First-principles data

With HSE06-D3(BJ)//r2SCAN+rVV10, we obtain for the reaction Cr(HCOO)2* + HCOOH(g) → Cr(HCOO)3* + H* (on O) at a top Cr atom (originally bonded to 5 O) on Cr2O3(01-12) at zero adsorbate coverage (surface area of 1.32 nm² per cell) (remark: not checked against measurements; a state may be metastable; the last uptake includes an O atom's return to its site) a reaction energy of the ligand's uptake of -2.25 eV.
With PBEsol (partly with r2SCAN force constants) + T-matrix and Boltzmann transport, we obtain for a Rh atom occupying a C lattice site (RhC) in 4H-carborundum (4H polytype, C k site, charge state -1, Rh relaxed off-site, free-carrier scattering neglected, defect concentration 1×10²⁰ cm⁻³, directionally averaged) (remark: the same calculation in r2SCAN missed its lab check on dopants that give free carriers; the defect's scattering is probably a little low; from a small supercell, whose images affect the defect strongly) a lattice thermal conductivity at 300 K with a boundary scattering length of 20 nm of 22.4 W/(m·K), a lattice thermal conductivity at 300 K with a boundary scattering length of 100 nm of 42.6 W/(m·K) and a lattice thermal conductivity at 300 K with a boundary scattering length of 1000 nm of 65.7 W/(m·K).
Calculations on an O atom (bonded to 3 In and 1 Zn; 2.79 Å from the defect) at an O vacancy (charge +2; the missing O was bonded to 2 In and 2 Zn; nearest metals In at 2.1 Å, Zn at 2.4 Å, In at 2.5 Å, Zn at 2.7 Å and Zn at 2.9 Å) in amorphous In-Ga-Zn-O (In:Ga:Zn = 5:1:3) with r²SCAN (remark: not checked against measurements; a learned potential made the glass; includes a lasting rearrangement of the glass; without the cell's charged background, about 0.2 eV higher per unit of positive charge; with the core hole its sign may differ) yield an initial-state O 1s core-level binding energy shift relative to the O average in the defect-free film of 0.46 eV and a ΔEB(O 1s, initial state) with respect to the same site in the defect-free cell of 0.36 eV.
With HSE06-D3(BJ)//r2SCAN+rVV10, we obtain for the reaction Cu* + 2 Cl* + dmpe(g) → Cu vacancy + CuCl2(dmpe)(g) (dmpe = 1,2-bis(dimethylphosphino)ethane) at a top Cu atom (originally bonded to 4 Cl) on (001)-oriented CuCl2 surface (surface area of 1.67 nm² per cell) (remark: not checked against measurements; a lower magnetic state may exist; its electronic state is in doubt) an overall reaction energy per removed atom of 1.42 eV.
With ωB97X-D3(BJ), we obtain for the product complex of the gas-phase abstraction Pt(MeCp)(CH3)3 + O → Pt(cyclo[C(CH2)CHCHCHCH])(CH3)3 + OH (on the triplet surface) a C-H bond length (bond that breaks during the reaction) of 3.29 angstrom, a carbon-hydrogen bond order from Mayer analysis for the bond that the reaction breaks of 0.00, a r_O–H (bond formed during the reaction) of 0.98 angstrom and an O–H Mayer BO (bond made in the reaction) of 0.95.
With r2SCAN+rVV10, we obtain for the reaction Co* + 2 HCl(g) + 2 CO(g) → Co vacancy holding 2 H + CoCl2(CO)2(g) at a top Co atom (originally bonded to 5 O) on CoO(100) at zero adsorbate coverage (surface area of 1.42 nm² per cell) (remark: not checked against measurements; a structure isn't fully relaxed; another spin state is close in energy) an overall reaction energy per removed atom of -1.87 eV.
With r2SCAN+rVV10, we obtain for a free-standing (001) slab of monoclinic (P21/c) Hf0.5Zr0.5O2 with 6 cation layers (Hf–Zr plane-alternated film, 2×1 periodicity, bare, 2 Gd_Hf and 1 V_O per cell of area 53 Å², dopants in the middle layers) (remark: not checked against measurements; the k-mesh can miss a band edge; 4f levels left out) an IP (face with the higher vacuum level prior to doping) of 7.23 eV, an E_vac − E_VBM at the face with the lower vacuum level before doping of 7.36 eV, a χ at the face whose vacuum level was higher before doping of 3.94 eV, an electron affinity on the side that had the lower vacuum level in the undoped film of 4.07 eV and a calculated Eg (counting any surface states) of 3.29 eV.
Calculations on a Ni atom occupying a Si lattice site (NiSi) in sinoite (disilicon dinitride oxide) (M_tot = 3 μ_B at q = -1, M_tot = 2 μ_B at q = -2) with HISS yield a configuration-coordinate difference ΔQ between the q = -1 and q = -2 equilibrium geometries of 1.72 amu^½ Å and a maximum atomic displacement between charge states -1 and -2 of 0.27 angstrom.
Calculations on HN(CH3)2 adsorbed on the Pt (111) facet with r2SCAN+rVV10//rev-vdW-DF2 (remark: the same calculation in rev-vdW-DF2 missed its lab check on binding energies) yield a harmonic-oscillator adsorption free energy at 10 Pa, 200 °C of -0.43 eV, a harmonic-oscillator adsorption free energy at 10 Pa, 300 °C of -0.18 eV and a harmonic-oscillator adsorption free energy at 10 Pa, 400 °C of 0.08 eV.
With rev-vdW-DF2, we obtain for H loss from cyclo[CCH(O)CH2CH2CHCHCH2CH2]* to the surface, giving cyclo[CCH(O)CH2CH2CCHCH2CH2]* + H*, on Rh(100) (remark: this method missed its lab check) a barrier height from the adsorbed reactant to the transition state of 0.26 eV.
With PW6B95-D3(BJ)//ωB97X-D3(BJ), we obtain for gaseous Ru(acac)2(NH2)2(CO) (acac: acetylacetonate) (remark: a species has a lower, rearranged form) an ET − ES of 38.3 kJ/mol.
Calculations on the first TS of the aqueous SiF3-OSi(OH)3 + HF reaction (Si-O bond breaking, cluster model of SiO2) (2 further explicit waters, etchant at 1 mol/L, associative path; at this point: Si-F forms and H transfer) with B3LYP-D4/C-PCM yield a Si–O(leaving group) distance of 1.597 angstrom, an imag. freq. (abs. value) of 211 cm-1, an incipient Si–F bond length of 2.269 angstrom and an angle between the forming bond and the leaving-group bond of 84 degrees.
With rev-vdW-DF2 on r2SCAN+rVV10 geometries, we obtain for the reaction Si-H + H2S → Si-SH + H2 of one molecule with one Si-H bond in hydrogenated amorphous silicon, with 10% H (modelled as H12Si108) (at one 1.49 Å bond picked as typical, with the attacked Si bonded to 1 H and 3 Si, and the leaving H to 1 Si) (remark: barely checked against measurements; a learned potential made the glass; other bonds change too; some cells of the glass have a lower form; probably about 0.2 eV too low, to judge by coupled cluster on molecules) a transition state energy ETS (referenced to the free gas and pristine glass) of 1.74 eV.
With transition-state theory on HSE06-D3(BJ)//r2SCAN+rVV10 with a CCSD(T) cluster correction, we obtain for the reaction O-SiH2(OH)* + H2O → O-SiH(OH)2* + H2 (co-reactant's ligand exchange; following O-H* + SiH2(NEt2)2 → O-SiH2(NEt2)* + HNEt2 and then O-SiH2(NEt2)* + H2O → O-SiH2(OH)* + HNEt2; the grafted Si is bonded to one O of the surface) on α-cristobalite SiO2(101) with a single-silanol density of 4.9 nm⁻² (in-plane supercell area of 1.63 nm²) (remark: r2SCAN+rVV10 missed its lab check on barriers; a higher saddle may lie on the way) a log10 of the barrier-crossing rate in s⁻¹ per vacant site from the gas phase at 100 °C and 1 Torr of -12.8, a log10 of the barrier-crossing rate in s⁻¹ per vacant site from the gas phase at 200 °C and 1 Torr of -10.1, a log10 of the barrier-crossing rate in s⁻¹ per vacant site from the gas phase at 300 °C and 1 Torr of -8.3, a log10 of the barrier-crossing rate in s⁻¹ per vacant site from the gas phase at 400 °C and 1 Torr of -7.0, a base-10 log of the elementary-step rate constant, in s⁻¹, from the adsorbed initial state at 100 °C of -11.2 and a base-10 log of the elementary-step rate constant, in s⁻¹, from the adsorbed initial state at 200 °C of -6.5.
Calculations on the band of the S-H stretch of weakly hydrogen-bonded SH bonded to Ge (the lower in wavenumber of 2 such; one mode per cell) at the reacting site after the step S-H* + Hf(NMe2)4 → S-Hf(NMe2)3* + HNMe2 on SH/H-terminated Ge(100)-(2×1) (one of each per dimer, all SH on the same side of the dimer row) (in-plane cell area of 1.3 nm²) with rev-vdW-DF2 (remark: the product may have lower forms) yield an ω_harm of 2380 cm-1.
Calculations on the N interstitial complexed with a vacancy on the Al sublattice (N_i–V_Al) in scandium trialuminide (space group No. 221) with RPBE (remark: not checked against measurements) yield a formation energy above that of the most favorable N site, at the Al-rich extreme where the formation energy of a native defect falls to zero of 0.99 eV, a formation energy above that of the most favorable N site, at the Sc-rich extreme where the formation energy of a native defect falls to zero of 0.05 eV and a formation energy above that of the most favorable N site, for chemical potentials at the middle of their allowed range of 0.43 eV.
With G0W0@ωB97X-D3(BJ)//ωB97X-D3(BJ), we obtain for gaseous SiCl2 (name: silicon dichloride) a binding energy of occupied level 1 counted down from the HOMO, degenerate levels counted once of 10.2 eV, a binding energy of occupied level 2 counted down from the HOMO, degenerate levels counted once of 11.8 eV, a binding energy of occupied level 3 counted down from the HOMO, degenerate levels counted once of 12.3 eV, a binding energy of occupied level 4 counted down from the HOMO, degenerate levels counted once of 13.2 eV, a binding energy of occupied level 5 counted down from the HOMO, degenerate levels counted once of 14.3 eV and a binding energy of occupied level 6 counted down from the HOMO, degenerate levels counted once of 17.1 eV.
With r2SCAN+rVV10, we obtain for a Cl atom (bonded to Si, and to Hf of the surface) of intact adsorbed Si2Cl6 on amorphous HfO2 surface with OH at an areal density of 6.7 nm⁻² (adsorption density 0.84 nm⁻²) (remark: one small patch, and a learned potential made the glass; at best metastable, as a reacted form is lower) a Cl-Si bond distance of 2.38 angstrom, a length of the Cl-Hf bond to the substrate of 2.67 angstrom and a height above the topmost non-hydrogen atom of the adsorbate-free surface of -0.6 angstrom.
Calculations on vacancy-mediated Re diffusion in Nb4N3 (space group No. 139) (Nb sublattice, paired with V_Nb, rich limits at the elemental references or the onset of spontaneous vacancy formation, other compounds not considered) with PBEsol on r2SCAN geometries (remark: the same calculation in r2SCAN missed its lab check; diffusion in real samples may be far faster) yield an activation energy of diffusion with equilibrium vacancies, Nb-rich of 5.67 eV and an activation energy of diffusion with equilibrium vacancies, N-rich of 3.63 eV.
With DD-PBE0 on HSE06 geometries, we obtain for a Si atom occupying an Al lattice site complexed with a Ti atom occupying an Al lattice site (SiAl–TiAl) in aluminium nitride (charge 0, spin 1, about C1 symmetry, nucleus: Al with 4 N at 1.85 to 1.91 Å, 2.95 Å from the atom with the most spin) a ²⁷Al quadrupolar coupling constant of 1.48 MHz and an integrated spin magnetization in the atom's Voronoi volume of 0.017 electrons.
Calculations on gaseous LaH(tBu)2⁻ (doublet, rearranged, anion of: bis(tert-butyl)hydridolanthanum) with ωB97X-D3(BJ) yield a minimum La-H distance of 2.233 angstrom and a minimum La-C distance of 2.502 angstrom.
Calculations on the reaction N-H* + AlH3(NEtMe2) → N-AlH2(NEtMe2)* + H2 (first ligand exchange) on β-Si3N4(0001) with NH2 at 6.0 × 10¹⁴ cm⁻² and NH at 6.0 × 10¹⁴ cm⁻² (in-plane supercell area of 1.50 nm²) with r2SCAN+rVV10 yield an energy of the slab's highest occupied state with respect to vacuum prior to reaction of -4.24 eV, an E_LUMO of the slab vs. vacuum (before the step) of -0.54 eV and a Δμ⊥ per cell (TS minus unreacted surface, positive toward vacuum) of 0.19 e Å.
With PBE0-D3(BJ)//ωB97X-D3(BJ), we obtain for the protonolysis reaction TiF4(g) + PH3(g) → Ti(PH2)F3(g) + HF(g) (remark: the same calculation in ωB97M-V missed its lab check on transition metals' reaction enthalpies) a ΔH_rxn at 298 K of 139.3 kJ/mol.
Calculations on an In atom (neighbours O at 2.11, 2.12, 2.13, 2.17 and 2.23 Å; nearest metal In at 3.15 Å; 3.25 Å from the defect) at interstitial H (charge +1; as a hydroxyl; nearest metals Zn at 2.3 Å, Zn at 2.4 Å, In at 2.7 Å, Zn at 2.9 Å and Zn at 3.2 Å) in amorphous indium-zinc oxide (1:3 In:Zn) with HSE06 on r2SCAN geometries (remark: such values missed their lab check, which had only other elements; a learned potential made the glass; includes a lasting rearrangement of the glass) yield an indium-115 quadrupolar coupling C_Q of 213 MHz and a ηQ of 0.42.